Q: What does PET-MAD-S 1.6+D3(BJ) (machine-learned potential) give for hexagonal Al₄AsB₄N₄Sb₃ [P-6m2, hexagonal] (remark: doubtful: the cell and its end members may not have kept one structure)?
A: The alloy formation enthalpy from the P-6m2 parent compounds AlBNAs and AlBNSb is -2.284 meV/atom.